1. Pd9PtSn2 (P4/mmm, No. 123): r2SCAN unscreened Drude plasma frequency ħω_p 3.30 eV, minimum principal-axis bare plasma energy ħω_p,min 2.90 eV, −Re(ε)/Im(ε) at a wavelength of 633 nm 0.41, total solar absorptance of an opaque surface 34 %, light transmittance τv of a 10 nm layer 22 %, hyperbolic window width 0.00 eV